compound & symmetry & case & method & DOS near E$_{F}$ (about ±0.4 eV) [states/eV per atom] \\
\hline
Al$_{3}$Ru$_{2}$ & I4/mmm & Ni$_\text{Al}$ defect (next to 9 Al and 5 Ru), sublattice concentration 1/27 & HSE06 & 0.235 \\